Computed values

When Th3O4NF (space group Imm2, No. 44) is calculated with HSE06, the calculated smallest direct gap is 4.92 eV, the calculated density is 9.89 g/cm3 and the formation energy ΔE_cp relative to the most competing phases is 21 meV per atom.

When LiSnBr3 (space group R3c) is calculated with r2SCAN+rVV10, the calculated energy band gap is 3.3 eV.

We ran HSE06 on cesium lithium tungstate (CsLiWO4) (space group I-4, No. 82) and found that its calculated smallest direct gap is 6.26 eV.

When Ba2SiSe4 (space group P2_1/m, No. 11) is calculated with DD-r2SCANH with spin-orbit coupling, the minimum direct energy gap less the fundamental gap with the dielectric-dependent hybrid DD-r²SCANH is 0.00 eV.

We ran learned potential, on a structure that it relaxed and DFT didn't on Ru4SiP(100) surface (space group Pmc2_1, No. 26) and found that its MLIP adsorption energy E_ads of N at the MLIP-relaxed geometry is -0.50 eV, its MLIP adsorption energy E_ads of O at the MLIP-relaxed geometry is 0.05 eV and its E_ads(N) − E_ads(O) (MLIP relaxation and energies) is -0.55 eV.

We ran G₀W₀@r2SCAN on KAs2F7 (space group P2_1/c, No. 14) and found that its G0W0-corrected r2SCAN minimum direct band gap is 8.68 eV and its r2SCAN-based G0W0 direct–fundamental gap difference is 0.05 eV.

When Al2O3: α-Al2O3 with 1 C and 2 Ga added, and 1 Al and 1 O removed, in charge state −1, structure 66447d is calculated with r2SCAN, the energy change from the start is -1.59 eV.

We ran VASP (PBEsol) on as-grown diamond (C) with 10^20.4 cm⁻³ B doping (growth temperature 1500 °C) and found that its log10 of the p-type carrier density in 1/cm³ is 20.40 and its μ − μ_sat is 0.261 eV.